* Y2MgO4 (space group Pnma): r2SCAN volume 14.1 Å³ per atom